Crystal, System, Functional, Remark, Result
amorphous Ga-Zn oxide (Ga:Zn = 1:2), "Ga atom (bonded to 5 O; 3.54 Å from the defect) at an O vacancy (charge +2; the missing O was bonded to 1 Ga and 2 Zn; nearest metals Zn at 1.8 Å, Ga at 1.9 Å, Zn at 2.2 Å, Ga at 3.1 Å and Zn at 3.4 Å)", LAK on r²SCAN geometries, "such values missed their lab check; a learned potential made the glass; includes a lasting rearrangement of the glass; the sign means little, as η is near 1", ⁷¹Ga quadrupolar coupling constant C_Q 8.3 MHz
amorphous In-Ga-Zn oxide (In:Ga:Zn = 2:3:1), "Ga atom (bonded to 4 O; 3.39 Å from the defect) at interstitial H (charge -1; as a hydroxyl; nearest metals Ga at 2.5 Å, In at 2.6 Å, In at 2.7 Å, In at 3.0 Å and In at 3.2 Å)", HSE06 on r²SCAN geometries, "such values missed their lab check; a learned potential made the glass; it may ionize in a larger cell; metals trap two of the electrons, and in HSE06 such forms are almost never as stable as charge +1", ⁷¹Ga quadrupolar coupling constant C_Q -19.3 MHz
In-Ga-O in the amorphous phase (In:Ga at. ratio 2:1), "Ga atom (bonded to 4 O; 3.15 Å from the defect) at an O vacancy holding one H (charge -1; as H on metal; the missing O was bonded to 1 In and 2 Ga; nearest metals In at 1.5 Å, Ga at 2.1 Å, Ga at 2.1 Å, In at 3.2 Å and Ga at 3.4 Å)", HSE06 on r²SCAN geometries, "such values missed their lab check; a learned potential made the glass; the structure isn't a minimum in HSE06; it may ionize in a larger cell; metals trap two of the electrons, and in HSE06 such forms are almost never as stable as charge +1", ⁷¹Ga quadrupolar coupling constant C_Q 22.2 MHz
In-Ga-O in the amorphous phase (In:Ga at. ratio 1:5), "Ga atom (bonded to 4 O; 2.84 Å from the defect) at interstitial H (charge -1; as H on metal; nearest metals Ga at 1.5 Å, In at 2.5 Å, Ga at 2.8 Å, Ga at 2.9 Å and Ga at 3.2 Å)", HSE06 on r²SCAN geometries, such values missed their lab check; a learned potential made the glass; usually not the lowest form at this charge, ⁷¹Ga quadrupolar coupling constant C_Q 17.6 MHz
Ga-Zn-O in the amorphous phase (Ga:Zn at. ratio 5:1), "Ga atom (bonded to 4 O; 2.39 Å from the defect) at interstitial H (charge -1; as H on metal; nearest metals Ga at 1.5 Å, Ga at 2.4 Å, Ga at 2.6 Å, Ga at 3.0 Å and Ga at 3.1 Å)", LAK on r²SCAN geometries, such values missed their lab check; a learned potential made the glass; usually not the lowest form at this charge, ⁷¹Ga quadrupolar coupling constant C_Q -10.0 MHz
amorphous InGaZnO_x (In/Ga/Zn molar ratio 1/2/1), "Ga atom (bonded to 4 O; 3.99 Å from the defect) at an O vacancy holding one H (charge +1; as H on metal; the missing O was bonded to 1 In, 1 Ga and 1 Zn; nearest metals Zn at 2.0 Å, Ga at 2.0 Å, In at 2.9 Å, Ga at 3.1 Å and Ga at 3.2 Å)", r2SCAN meta-GGA, such values missed their lab check; a learned potential made the glass, ⁷¹Ga quadrupolar coupling constant C_Q -10.9 MHz; η (EFG) 0.31
amorphous InGaZnO_x (In/Ga/Zn molar ratio 1/1/2), "Ga atom (bonded to 4 O; 2.61 Å from the defect) at interstitial H (charge +1; as a hydroxyl; nearest metals Zn at 2.4 Å, Zn at 2.6 Å, Ga at 2.6 Å, In at 2.8 Å and Ga at 2.8 Å)", LAK on r²SCAN geometries, such values missed their lab check; a learned potential made the glass, ⁷¹Ga quadrupolar coupling constant C_Q -16.7 MHz
Ga-Zn-O in the amorphous phase (Ga:Zn at. ratio 2:1), "Ga atom (bonded to 4 O; 3.28 Å from the defect) at an O vacancy with one H 2.8 Å away (charge -1; as H on metal; the missing O was bonded to 2 Ga and 1 Zn; the metals nearest to the vacant site are Ga at 1.5 Å, Ga at 1.5 Å, Zn at 2.6 Å, Ga at 3.5 Å and Zn at 3.5 Å)", HSE06 on r²SCAN geometries, "such values missed their lab check; a learned potential made the glass; metals trap two of the electrons; the sign means little, as η is near 1", ⁷¹Ga quadrupolar coupling constant C_Q -21.3 MHz
amorphous InGaZnO_x (In/Ga/Zn molar ratio 2/1/3), "Ga atom (bonded to 4 O; 3.15 Å from the defect) at interstitial H (charge -1; as H on metal; nearest metals Ga at 1.6 Å, In at 1.9 Å, Zn at 2.7 Å, Zn at 3.0 Å and Ga at 3.2 Å)", LAK on r²SCAN geometries, such values missed their lab check; a learned potential made the glass; usually not the lowest form at this charge, ⁷¹Ga quadrupolar coupling constant C_Q 17.8 MHz
In-Ga-O in the amorphous phase (In:Ga at. ratio 1:1), "Ga atom (bonded to 4 O; 3.55 Å from the defect) at an O vacancy holding one H (charge +1; as H on metal; the missing O was bonded to 1 In and 2 Ga; nearest metals Ga at 1.9 Å, Ga at 1.9 Å, In at 2.4 Å, In at 3.4 Å and Ga at 3.5 Å)", HSE06 on r²SCAN geometries, such values missed their lab check; a learned potential made the glass, ⁷¹Ga quadrupolar coupling constant C_Q -26.5 MHz
amorphous Ga2O3, "Ga atom (bonded to 4 O at 1.78 to 1.91 Å), defect-free, quenched sample 5", LAK on r²SCAN geometries, "such values missed their lab check; a learned potential made the glass; the sign means little, as η is near 1", ⁷¹Ga quadrupolar coupling constant C_Q 20.6 MHz
amorphous InGaZnO_x (In/Ga/Zn molar ratio 1/3/6), "Ga atom (with a share of the trapped electrons; neighbours O at 1.91, 1.92 and 1.96 Å; nearest metal Zn at 2.49 Å; 1.54 Å from the defect) at an O vacancy with one H 2.9 Å away (charge -1; as H on metal; the missing O was bonded to 1 Ga and 2 Zn; the metals nearest to the vacant site are Ga at 1.5 Å, Zn at 1.7 Å, Zn at 1.8 Å, Zn at 2.7 Å and Ga at 3.3 Å)", LAK on r²SCAN geometries, "such values missed their lab check; a learned potential made the glass; metals trap two of the electrons, and in HSE06 such forms are almost never as stable as charge +1", ⁷¹Ga quadrupolar coupling constant C_Q -24.3 MHz; η (EFG) 0.36